compound	system	method	remark	result
V_O–N complex near the a-Al₂O₃/a-In₃GaZn₂O₈ interface	0.4 Å into the amorphous Al2O3 from interface 2	HSE	one site in one model	net spin moment (charge state +4) 1 μB; length of the N atom's shortest bond, to O (charge state +4) 1.279 Å; intrinsic atomic orbital (IAO) charge of the N atom (charge state +4) 0.13 e; largest Hirshfeld spin of one atom, on N (charge state +4) 0.52 μB
O-vacancy defect near the interface of an amorphous Al₂O₃ film on amorphous InGaZnO₄	1.2 Å into the amorphous Al2O3 from interface 1, at a site bonded to 2 Al + 1 Ga	HSE	one site in one model	net spin moment (charge state 0) 0.00 μB; shortest distance across the vacancy, Al-Ga (charge state 0) 2.45 Å
an O vacancy near the interface of monoclinic HfO2(001) on amorphous SiO2	2.6 Å into the monoclinic HfO2 from interface 2, at a site bonded to 4 Hf	HSE	one site in one model	net spin moment (charge state +2) 0.00 μB; shortest distance across the vacancy, Hf-Hf (charge state +2) 3.62 Å
defect complex V_O + 2 H near the heterointerface of an amorphous Al₂O₃ film on amorphous InGa₃Zn₂O₈	4.9 Å into the amorphous InGa3Zn2O8 from interface 1	HSE	one site in one model; the passivant doesn't stay bonded at the defect	net spin moment (charge state +3) 1 μB; largest Hirshfeld spin of one atom, on In (charge state +3) 0.29 μB
single Ir atom on freestanding GaSe monolayer with one Se vacancy in the top Se layer	at its deepest site	r2SCAN+rVV10	-	net spin moment 1 μB
substitutional zinc (Zn_Al) near the interface in an amorphous Al₂O₃-on-InGaZn₄O₇ stack, both layers amorphous	0.4 Å into the amorphous InGaZn4O7 from interface 1, at a site bonded to 5 O	HSE	one site in one model	net spin moment (charge state 0) 1 μB; length of the Zn atom's shortest bond, to O (charge state 0) 1.893 Å; intrinsic atomic orbital (IAO) charge of the Zn atom (charge state 0) 1.51 e; largest Hirshfeld spin of one atom, on O (charge state 0) 0.66 μB
SiO₂ on Si₀.₇₅Ge₀.₂₅(110) with the in-plane lattice parameter of the Si₀.₇₅Ge₀.₂₅ fixed to that of Si	Si dangling bond (backed by three Si, a centre of the Pb family) with added H near the interface, 0.8 Å into the Si0.75Ge0.25 from interface 2	HSE	one site in one model	net spin moment (charge state 0) 0.00 μB
Rh-for-Pd substitution in suspended single-layer penta-PdSe₂	-	HSE	such sites, shapes and spins missed their lab check	net spin moment (charge 0) 1 μB; distance from the Rh atom to its nearest neighbour, Se (charge 0) 2.45 Å; Bader charge of the Rh atom (charge 0) 0.35 e; net spin moment (charge -1) 0.0 μB; distance from the Rh atom to its nearest neighbour, Se (charge -1) 2.39 Å; Bader charge of the Rh atom (charge -1) 0.05 e
H_i at the a-SiO₂/a-InGaZnO₄ interface (model no. 2)	0.4 Å into the amorphous SiO2 from interface 2, bonded to 1 O at charge +1, bonded to 1 Zn at charge -1	HSE	one site in one model; the H stays a proton, with its electrons on the stack's own atoms	net spin moment (charge state 0) 1 μB; length of the H atom's shortest bond, to O (charge state 0) 0.989 Å; intrinsic atomic orbital (IAO) charge of the H atom (charge state 0) 0.31 e; largest Hirshfeld spin of one atom, on Zn (charge state 0) 0.50 μB
Si dangling bond (backed by two Si and one O) with added OH near the interface of HfO2/SiO2 on Si(001)	0.6 Å into the Si from interface 1, the upper (001) face of Si against SiO2	HSE	one site in one model	net spin moment (charge state 0) 0.00 μB
Si vacancy near the interface of SiO2 on 4H-SiC(11-20)	3.8 Å into the 4H-SiC from interface 2, at a site bonded to 4 C	HSE	one site in one model	net spin moment (charge state -3) 1 μB; shortest distance across the vacancy, C-C (charge state -3) 3.32 Å; largest Hirshfeld spin of one atom, on C (charge state -3) 0.56 μB
interstitial H near the interface of amorphous Al2O3 on β-Ga2O3(-201)	0.0 Å into the β-Ga2O3 from interface 2, bonded to 1 O at charge +1, bonded to 1 Ga at charge -1	HSE	one site in one model; the H stays a proton, with its electrons on the stack's own atoms	net spin moment (charge state 0) 1 μB; length of the H atom's shortest bond, to O (charge state 0) 0.975 Å; intrinsic atomic orbital (IAO) charge of the H atom (charge state 0) 0.40 e; largest Hirshfeld spin of one atom, on Ga (charge state 0) 0.45 μB
N on Se's site beside N on Se's site across the layer in free-standing monolayer 2H-WSe2	-	HSE	such sites, shapes and spins missed their lab check	net spin moment (charge 0) 0.0 μB; net spin moment (charge -1) 1 μB; net spin moment (charge -2) 0.0 μB
an adatom of Hf on free-standing monolayer 2H-MoTe2	-	HSE	the same atoms are lower as another defect; the spin is unsure; such sites, shapes and spins missed their lab check	net spin moment (charge 0) 4 μB
Ga vacancy near the interface of Al2O3 on GaN(0001)	3.4 Å into the GaN from interface 1, the Ga face, (0001), of GaN against Al2O3, at a site bonded to 4 N	HSE	one site in one model	net spin moment (charge state -3) 0.00 μB; shortest distance across the vacancy, N-N (charge state -3) 3.47 Å
a Se vacancy near the interface of amorphous HfO2 on monolayer WSe2	1.6 Å into the monolayer WSe2 from interface 1, at a site bonded to 3 W	HSE06+D3(BJ)	one site in one model	net spin moment (charge state -1) 1 μB; shortest distance across the vacancy, W-W (charge state -1) 3.05 Å; largest Hirshfeld spin of one atom, on W (charge state -1) 0.53 μB
lone antimony atom on a free-standing one-layer 1T-PtS₂ membrane with one missing S atom in the top face	at the transition state for passing through	r2SCAN+rVV10	-	net spin moment 1 μB
Si dangling bond (backed by three Si) with added OH near the interface of nitrided SiO2 on Si(001)	1.4 Å into the Si from interface 1	HSE	one site in one model	net spin moment (charge state 0) 0.00 μB
an extra Zn atom in hydrogenated amorphous silicon carbide (SiC:H) with 42% H	charge +2, mean over cells' lowest sites	r²SCAN	the glass is a bond-switching model; charge or spin leaves the guest in some cells	net spin moment 0 μB
vacant O site with nitrogen introduced, located close to where amorphous Al₂O₃ meets the (001) face of bixbyite In₂O₃	0.0 Å into the bixbyite In2O3 from interface 1	HSE	one site in one model	net spin moment (charge state +1) 0.00 μB; length of the N atom's shortest bond, to O (charge state +1) 1.488 Å; intrinsic atomic orbital (IAO) charge of the N atom (charge state +1) -0.61 e
near-interface O vacancy at Al₂O₃ on cation-terminated In₀.₅Ga₀.₅As(001)	4.5 Å into the amorphous Al2O3 from interface 2, the lower cation-terminated (001) face of In0.5Ga0.5As against Al2O3, at a site bonded to 3 Al	HSE	one site in one model	net spin moment (charge state +2) 0.00 μB; shortest distance across the vacancy, Al-Al (charge state +2) 3.60 Å
one F atom on free-standing monolayer h-BN with a four-atom hole (one N and its three neighbours) whose 6 rim atoms are replaced by O	where it lands	rev-vdW-DF2 on r2SCAN+rVV10 geometries	-	net spin moment 1 μB
Fe adatom on free-standing monolayer 2H-MoS₂	-	HSE	such sites, shapes and spins missed their lab check	net spin moment (charge +2) 4 μB; distance from the Fe atom to its nearest neighbour, S (charge +2) 2.31 Å; height of the Fe atom above the sheet's outer atomic plane (charge +2) 1.38 Å; Bader charge of the Fe atom (charge +2) 1.16 e; net spin moment (charge +1) 3 μB; distance from the Fe atom to its nearest neighbour, S (charge +1) 2.31 Å
single F atom adsorbed on a free-standing buckled antimonene monolayer	-	HSE	such sites, shapes and spins missed their lab check	net spin moment (charge +1) 0.0 μB; distance from the F atom to its nearest neighbour, Sb (charge +1) 1.92 Å; height of the F atom above the sheet's outer atomic plane (charge +1) 1.03 Å; Bader charge of the F atom (charge +1) -0.72 e; net spin moment (charge 0) 1 μB; distance from the F atom to its nearest neighbour, Sb (charge 0) 1.98 Å